Q: What does r2SCAN give for the (11-20) surface of Pb4SnS4Te (R3m) (8.5 Å film) (remark: doubtful: the cells may differ in a second way, such as a distortion that only some of them made, so their differences needn't come from the stated change)?
A: The calculated VBM–CBM gap is 1.33 eV.

Q: What does PBEsol+DMFT give for CoPt3Al4 (R3)?
A: The highest long-lived on-site d-electron moment in the paramagnetic (PM) phase is 0.526 μB, the maximum instantaneous local moment of a d shell is 1.414 μB and the quasiparticle mass renormalization is 1.481.

Task: estimate the r2SCAN result for Cr8Ni (C2/m).
Answer: density of states within about 0.4 eV of the Fermi energy 1.068 states/eV per atom

Q: What does HSE12s give for the (100) surface plane of BaGa2Ge2 (I4/mmm) (film 17.8 angstroms in thickness) (remark: doubtful: it includes the strain energy of another functional's geometry)?
A: The γ_surf is 0.49 J/m².